Q: What does r2SCAN + SOC give for CdPd3O4 (Pm-3n) (r2SCAN structure) (remark: it has a gap, or nearly one, in some functional, so may be no metal)?
A: The mean Fermi velocity is 1.77 ×10⁵ m/s.